When orthorhombic SiNCl [Pca2_1] is calculated with optB86b-vdW, the E_form is -1.31 eV atom⁻¹.